Calculated properties

HSE06@PBE run on wurtzite cadmium selenide, under an applied pressure of 4 GPa finished: computed direct band gap = 1.559 eV [experimental value: CdSe (α, P63mc) at ambient pressure: band gap 1.74 eV (298 K)]
HSE06 run on CsNaMgSe2 (space group I-4m2, no. 119) finished: computed direct band gap = 3.220 eV, median ħω of optical transitions = 6.866 eV
optB88-vdW run on MgZn7S7Se (space group P3m1), on the lattice of CdZn7S7Se finished: computed direct band gap = 1.825 eV
LDA+U run on Cs2TiF6 (cesium hexafluorotitanate) (space group P-3m1, no. 164) finished: computed direct band gap = 5.106 eV
HSE06 run on B2 cesium auride finished: computed direct band gap = 1.875 eV
GW (G0W0@r2SCAN) run on ordered In0.25Al0.75P0.5Sb0.5 (space group Cm, no. 8), biaxially strained by -1% in the (001) plane finished: computed direct band gap = 1.870 eV
LC-ωPBE run on K2NaLiSe2 (space group P-4m2) finished: computed direct band gap = 8.171 eV
mBJ run on CsInC2S6 (space group R-3, no. 148) finished: computed direct band gap = 2.021 eV